Calculated properties

Q: What does r²SCAN molecular dynamics give for one impact of a neutral 25 eV Xe atom on uncovered Cu(111) substrate (0° off normal, aimed 0.1 Å from the uppermost Cu, initial line of flight 0.10 Å from top Cu and 1.36 Å from Cu at depth 2.1 Å, T_sub = 0 K) (remark: one trajectory, not a mean)?
A: The KE of reflected Xe is 1.88 eV, the kinetic energy of reflected xenon normalised to its impact energy (E/E0) is 7.5 %, the off-normal exit angle of the reflected Xe projectile is 5 deg and the scattering angle of reflected Xe relative to the incident direction is 175 deg.